Task: estimate the MACE-MPA-0 (machine-learned potential) result for NiRuGe₂ (P4/mmm).
Answer: lowest optical phonon at the zone centre (negative if imaginary) 68.91 cm⁻¹

Q: What does SevenNet-l3i5 (machine-learned potential) give for Si4GeSn3 (Cm) (-1% uniaxial strain along [100])?
A: The energy relative to the unstrained cell is 0.591 meV/atom and the uniaxial stress, positive in tension is -0.717 GPa.